Within ωB97M-V//ωB97X-D3(BJ), the gas-phase reaction e + CHCl₃ → CHCl₂ + Cl⁺ + 2e is found to have an Eth (thermochemical, 0 K) of 16.15 eV. Within CCSD(T)//PBE0-D3(BJ), the gas-phase reaction Rh2Cl2(PF3)4 → 2 RhCl(PF3)2 (remark: not checked against measurements) is found to have a ΔH_298 of dissociation of 237.9 kJ/mol. Within r²SCAN+rVV10, one adsorbed Ir atom at a B-type step (triangular microfacet) of Ir(111) with an alternating Ir–Sb step edge (remark: this method missed its lab check on barriers; the search for paths was incomplete; the adatom is metastable, as it's lower once it enters or rearranges the surface; a saddle lies slightly off the traced path; the added element's arrangement is assumed) is found to have a hop barrier on the terrace at the top of the step of 0.327 eV, an activation energy for adatom hopping along the foot of the step of 0.869 eV, an activation energy for hopping down over the step edge, starting at the upper edge of 1.082 eV, a ΔEES for the hopping mechanism, ETS(descent) − ETS(terrace) of 0.798 eV, a step-down diffusion barrier via atomic exchange, relative to the upper-edge site of 0.491 eV and an Ehrlich–Schwoebel barrier for exchange (step-descent saddle energy minus terrace saddle energy) of 0.207 eV. Within transition-state theory on optB88-vdW//r²SCAN+rVV10, the reaction Ru(EtCp)(dmpd) → C14H19Ru* + H* (by C-H scission; Ru(EtCp)(dmpd) = (2,4-dimethylpentadienyl)(ethylcyclopentadienyl)ruthenium) at a full inhibitor layer of pyridine (bound by pyridine → pyridine*; 2.5 per nm²), less one molecule per cell, on bare ruthenium(0001) (1.57 nm² cell, gas at 10 Pa) (remark: not checked against measurements; an unconfirmed saddle; assumes that the H is carried off; with estimated vibrations) is found to have a log10 of the net turnover frequency in s⁻¹ at 150 °C, neglecting competing reactions of 4.2, a log10 of the net turnover frequency in s⁻¹ at 250 °C, neglecting competing reactions of 4.1 and a log10 of the net turnover frequency in s⁻¹ at 350 °C, neglecting competing reactions of 4.1. The band of the rock of NH2 bonded to Al (mixed with the Al-N stretch of NH2 bonded to Al; motion of the slab's own bonds; 7 modes per cell) at the reacting site before the step N-H* + HfCl4 → N-HfCl3* + HCl on AlN(101̄0) with all Al on-top sites singly occupied by NH₂ and all N on-top sites by H (0.9 nm² cell) was studied in HSE06-D3(BJ) (remark: not checked against measurements), where its IIR per cell (E ⊥ surface) equals 82 km/mol. Within ωB97M-V//ωB97X-D3(BJ), gaseous VCl3I (name: trichloroiodovanadium) (remark: not checked against measurements; unsure, as CCSD(T) disagrees; the double hybrid and the other functionals disagree) is found to have an IP_vert of 9.38 eV. SiH₄ on the Si-terminated (110) surface of Mo₅Si₃ was studied in detailed balance with unit sticking on r²SCAN+rVV10//rev-vdW-DF2 (remark: the same calculation in rev-vdW-DF2 missed its lab check on binding energies; some starts fell apart, so it may be short-lived), where its log10 k_des(200 °C) in s⁻¹ equals 2.8, its log10 k_des(300 °C) in s⁻¹ equals 5.1 and its log10 k_des(400 °C) in s⁻¹ equals 6.6. gas-phase negative ion formation via e⁻ + MoH₂F₃ → MoHF₃⁻ + H was studied in B2GP-PLYP-D3(BJ)//ωB97X-D3(BJ) (remark: not checked against measurements), where its Eth (thermochemical, 0 K) equals 0.23 eV. Within r²SCAN, a Ga atom (neighbours O at 1.81, 1.82, 1.84 and 1.87 Å; nearest metal Ga at 3.04 Å; 6.08 Å from the defect) at an O vacancy holding one H (charge 0; as H on metal; the missing O was bonded to 3 Ga; nearest metals Ga at 1.5 Å, Ga at 2.0 Å, Ga at 2.7 Å, Zn at 2.8 Å and Zn at 3.4 Å) in amorphous GaZnO_x (Ga/Zn = 2/1) (remark: a learned potential made the glass; this form is never the stable one in HSE06) is found to have a s-channel spin population in the atom's projector augmented-wave sphere of 0.004 electrons, a p-projected spin density integrated over the atomic PAW sphere of 0.004 electrons and a net spin of d character in the atom's projector augmented-wave sphere of 0.001 electrons. Within a mean-field microkinetic model on r²SCAN+rVV10//rev-vdW-DF2 (worse than guessing on published processes), plasma-free ALD of Mo metal on Mo(110) with MoF₅ and cyclohexa-1,3-diene (doses: 10 Pa for 2 s then 100 Pa for 10 s, with 5 s purges, chd: 1,3-cyclohexadiene) (remark: this model missed its lab check; unlimited, CVD-like growth from an endless supply of gas; the outcome rests on a by-product's vapour pressure, which is very unsure) is found to have a net per-cycle Mo growth at 200 °C of 0.71 atoms/nm². the process e⁻ + Nb(SH)₃ → Nb(SH)₂⁻ + SH (DEA, gas phase) was studied in ωB97M-V//ωB97X-D3(BJ) (remark: not checked against measurements; a ground state's spin is unsure; the neutral has a lower form), where its Eth (thermochemical, 0 K) equals 2.07 eV. Within GGA-PBEsol, tetragonal Hf₀.₅Zr₀.₅O₂ in P42/nmc with Ca at 3.12% of the cation sites, compensating O vacancies at 1.56% and non-compensating O vacancies at 1.56% of the O sites (stress-free, one quasi-random Zr16Hf15CaO62 cell) (remark: not checked against measurements) is found to have a pseudocubic short-axis length of 5.064 angstrom, a middle pseudocubic lattice parameter of 5.069 angstrom and a longest pseudocubic axis of 5.158 angstrom.